First-principles data

Calculations on an ordered monolayer of the aminosilane C11H19NSi (O-H* + R-SiMe2(NMe2) → O-SiMe2R* + HNMe2, R = benzyl) on silanol-terminated alpha-quartz SiO2(0001) (9.7 OH nm⁻², all geminal) (Γ = 3.25 molecules nm⁻², 2/cell) with r²SCAN+rVV10 on rev-vdW-DF2 geometries (remark: not checked against measurements) yield a ΔE_rxn per molecule (vs uncoated surface + gas, negative if favourable) of -0.55 eV.
Calculations on an ordered monolayer of the phosphonic acid C7H9O3P (R-PO(OH)2 → RPO3H* + H*, R = benzyl, H* on a surface anion) on uncoated rutile-phase SnO2(110) (Γ = 2.33 molecules nm⁻², 1/cell) with rev-vdW-DF2 (remark: not checked against measurements; sensitive to the slab's thickness; protons moved, so the layer isn't quite the equation's product) yield a ΔE_rxn per molecule (vs uncoated surface + gas, negative if favourable) of -3.99 eV and an area-normalized reaction energy with respect to the uncoated substrate and the vapor (negative values favorable) of -9.3 eV/nm².
With BEEF-vdW on rev-vdW-DF2 geometries, we obtain for an ordered monolayer of the phosphonic acid C12H24F3O3P (R-PO(OH)2 → RPO3H* + ½ H2, R = 12,12,12-trifluorododecyl) on bare Ir(111) surface (Γ = 4.49 molecules nm⁻², 2/cell) (remark: not checked against measurements; a thicker slab probably binds a little more strongly) a ΔE_rxn per molecule (vs uncoated surface + gas, negative if favourable) of -1.61 eV.
Calculations on an ordered monolayer of the thiol C11H24OS (R-SH → RS* + H*, R = 11-hydroxyundecyl, H* on a surface anion) on bare (10-10) surface of GaN (Γ = 2.43 molecules nm⁻², 2/cell) with r²SCAN+rVV10 on rev-vdW-DF2 geometries (remark: not checked against measurements) yield a ΔE_rxn per molecule (vs uncoated surface + gas, negative if favourable) of -3.78 eV.
Calculations on an ordered monolayer of the amine C4H11N (R-NH2 → RNH2*, R = butyl) on bare TiC(100) (4.29 molecules per nm², 2 per cell) with BEEF-vdW on rev-vdW-DF2 geometries (remark: not checked against measurements) yield a ΔE_rxn per molecule (vs uncoated surface + gas, negative if favourable) of -0.72 eV and a surface work function prior to functionalisation of 4.65 eV.
Calculations on an ordered monolayer of the phosphonic acid C6H6F9O3P (R-PO(OH)2 → RPO3H* + H*, R = 1H,1H,2H,2H-perfluorohexyl, H* on a surface anion) on pristine m-WO3(001) (Γ = 1.84 molecules nm⁻², 1/cell) with optB88-vdW on rev-vdW-DF2 geometries (remark: not checked against measurements; protons moved, so the layer isn't quite the equation's product) yield a ΔE_rxn per molecule (vs uncoated surface + gas, negative if favourable) of -2.87 eV.
With r²SCAN+rVV10 on rev-vdW-DF2 geometries, we obtain for an ordered monolayer of the carboxylic acid C12H24O2 (R-COOH → RCOO* + ½ H2, R = undecyl) on bare Au(111) surface (Γ = 5.49 molecules nm⁻², 2/cell) (remark: not checked against measurements; without the herringbone reconstruction) a ΔE_rxn per molecule (vs uncoated surface + gas, negative if favourable) of -0.78 eV and a surface work function prior to functionalisation of 5.28 eV.
Calculations on an ordered monolayer of the phosphonic acid C12H11O3P (R-PO(OH)2 → RPO3H* + H*, R = biphenyl-4-yl, H* on a surface anion) on bare wurtzite ZnO(10-10) (Γ = 2.39 molecules nm⁻², 2/cell) with optB88-vdW on rev-vdW-DF2 geometries (remark: not checked against measurements; protons moved, so the layer isn't quite the equation's product) yield a ΔE_rxn per molecule (vs uncoated surface + gas, negative if favourable) of -4.13 eV.
Calculations on an ordered monolayer of the thiol C4H10S (R-SH → RS* + ½ H2, R = butyl) on bare (100) surface of ZrN (Γ = 3.82 molecules nm⁻², 2/cell) with rev-vdW-DF2 (remark: not checked against measurements) yield a ΔE_rxn per molecule (vs uncoated surface + gas, negative if favourable) of -2.14 eV, an area-normalized reaction energy with respect to the uncoated substrate and the vapor (negative values favorable) of -8.2 eV/nm² and a surface work function prior to functionalisation of 2.73 eV.
With r²SCAN+rVV10 on rev-vdW-DF2 geometries, we obtain for an ordered monolayer of the carboxylic acid C5H10O2 (R-COOH → RCOO* + ½ H2, R = butyl) on bare Rh(111) surface (Γ = 5.36 molecules nm⁻², 1/cell) (remark: not checked against measurements) a ΔE_rxn per molecule (vs uncoated surface + gas, negative if favourable) of -1.28 eV and a surface work function prior to functionalisation of 5.25 eV.
With rev-vdW-DF2, we obtain for an ordered monolayer of the alcohol C18H38O (R-OH → RO* + H*, R = octadecyl, H* on a surface anion) on bare α-Al2O3(1-102) (4.11 molecules per nm², 1 per cell) (remark: not checked against measurements) a ΔE_rxn per molecule (vs uncoated surface + gas, negative if favourable) of -3.31 eV and an area-normalized reaction energy with respect to the uncoated substrate and the vapor (negative values favorable) of -13.6 eV/nm².
Calculations on an ordered monolayer of the alcohol C8H18O (R-OH → RO* + ½ H2, R = octyl) on bare Ni(111) surface (Γ = 5.5 molecules nm⁻², 2/cell) with rev-vdW-DF2 (remark: not checked against measurements) yield a ΔE_rxn per molecule (vs uncoated surface + gas, negative if favourable) of -1.02 eV, an area-normalized reaction energy with respect to the uncoated substrate and the vapor (negative values favorable) of -5.6 eV/nm² and a surface work function prior to functionalisation of 5.38 eV.
With rev-vdW-DF2, we obtain for an ordered monolayer of the thiol C11H22S (R-SH → RS* + ½ H2, R = undec-10-enyl) on bare Al(111) (4.15 molecules per nm², 2 per cell) (remark: not checked against measurements; a thicker slab binds a little more weakly) a ΔE_rxn per molecule (vs uncoated surface + gas, negative if favourable) of -2.04 eV and an area-normalized reaction energy with respect to the uncoated substrate and the vapor (negative values favorable) of -8.5 eV/nm².
With optB88-vdW on rev-vdW-DF2 geometries, we obtain for an ordered monolayer of the carboxylic acid C12H25NO2 (R-COOH → RCOO* + ½ H2, R = 11-aminoundecyl) on bare (100) surface of TiN (Γ = 3.2 molecules nm⁻², 2/cell) (remark: not checked against measurements) a ΔE_rxn per molecule (vs uncoated surface + gas, negative if favourable) of -3.71 eV.
Calculations on an ordered monolayer of the phosphonic acid C10H6F17O3P (R-PO(OH)2 → RPO3* + H2, R = 1H,1H,2H,2H-perfluorodecyl) on bare Co(0001) surface (Γ = 3.17 molecules nm⁻², 1/cell) with optB88-vdW on rev-vdW-DF2 geometries (remark: not checked against measurements) yield a ΔE_rxn per molecule (vs uncoated surface + gas, negative if favourable) of -2.53 eV.
With BEEF-vdW on rev-vdW-DF2 geometries, we obtain for an ordered monolayer of the phosphonic acid C7H9O3P (R-PO(OH)2 → RPO3H* + H*, R = benzyl, H* on a surface anion) on bare monoclinic HfO2(-111) (4.58 molecules per nm², 2 per cell) (remark: not checked against measurements; a proton has passed between the heads, so the equation gives their average form) a ΔE_rxn per molecule (vs uncoated surface + gas, negative if favourable) of -2.21 eV.
With BEEF-vdW on rev-vdW-DF2 geometries, we obtain for an ordered monolayer of the phosphonic acid C11H26NO3P (R-PO(OH)2 → RPO3H* + ½ H2, R = 11-aminoundecyl) on bare Ta(110) surface (Γ = 3.72 molecules nm⁻², 2/cell) (remark: not checked against measurements) a ΔE_rxn per molecule (vs uncoated surface + gas, negative if favourable) of -3.46 eV and a surface work function prior to functionalisation of 5.00 eV.
With r²SCAN+rVV10 on rev-vdW-DF2 geometries, we obtain for an ordered monolayer of the phosphonic acid C10H6F17O3P (R-PO(OH)2 → RPO3H* + H*, R = 1H,1H,2H,2H-perfluorodecyl, H* on a surface anion) on uncoated rutile-phase TiO2(110) (Γ = 2.61 molecules nm⁻², 1/cell) (remark: not checked against measurements; sensitive to the slab's thickness) a ΔE_rxn per molecule (vs uncoated surface + gas, negative if favourable) of -3.66 eV.
Calculations on an ordered monolayer of the phosphonic acid C7H9O3P (R-PO(OH)2 → RPO3H* + ½ H2, R = benzyl) on bare (110) surface of NiAl (Γ = 3.46 molecules nm⁻², 2/cell) with r²SCAN+rVV10 on rev-vdW-DF2 geometries (remark: not checked against measurements) yield a ΔE_rxn per molecule (vs uncoated surface + gas, negative if favourable) of -2.76 eV and a surface work function prior to functionalisation of 4.88 eV.
Calculations on an ordered monolayer of the carboxylic acid C19H38O2 (R-COOH → RCOO* + H*, R = octadecyl, H* on a surface anion) on pristine m-ZrO2(001) (Γ = 3.73 molecules nm⁻², 1/cell) with rev-vdW-DF2 (remark: not checked against measurements; the surface may rebuild to a lower form; includes a rearrangement of the surface) yield a ΔE_rxn per molecule (vs uncoated surface + gas, negative if favourable) of -3.69 eV and an area-normalized reaction energy with respect to the uncoated substrate and the vapor (negative values favorable) of -13.8 eV/nm².
With rev-vdW-DF2, we obtain for an ordered monolayer of the phosphonic acid C18H39O3P (R-PO(OH)2 → RPO3H* + ½ H2, R = octadecyl) on bare Cu(110) surface (Γ = 4.46 molecules nm⁻², 2/cell) (remark: not checked against measurements; a thicker slab binds a little more weakly) a ΔE_rxn per molecule (vs uncoated surface + gas, negative if favourable) of -3.43 eV and an area-normalized reaction energy with respect to the uncoated substrate and the vapor (negative values favorable) of -15.3 eV/nm².
With optB88-vdW on rev-vdW-DF2 geometries, we obtain for an ordered monolayer of the phosphonic acid C12H27O3P (R-PO(OH)2 → RPO3H* + H*, R = dodecyl, H* on a surface anion) on bare tetragonal SrTiO3(001), SrO-ended (Γ = 2.2 molecules nm⁻², 2/cell) (remark: not checked against measurements; protons moved, so the layer isn't quite the equation's product; includes a rearrangement of the surface) a ΔE_rxn per molecule (vs uncoated surface + gas, negative if favourable) of -4.71 eV.
With optB88-vdW on rev-vdW-DF2 geometries, we obtain for an ordered monolayer of the phosphonic acid C6H2F5O3P (R-PO(OH)2 → RPO3H* + ½ H2, R = pentafluorophenyl) on bare Pt(111) (3 molecules per nm², 1 per cell) (remark: not checked against measurements) a ΔE_rxn per molecule (vs uncoated surface + gas, negative if favourable) of -1.27 eV.
With rev-vdW-DF2, we obtain for an ordered monolayer of the carboxylic acid C3H6O2 (R-COOH → RCOO* + H*, R = ethyl, H* on a surface anion) on bare AlN(10-10) (3.24 molecules per nm², 1 per cell) (remark: not checked against measurements) a ΔE_rxn per molecule (vs uncoated surface + gas, negative if favourable) of -4.65 eV and an area-normalized reaction energy with respect to the uncoated substrate and the vapor (negative values favorable) of -15.1 eV/nm².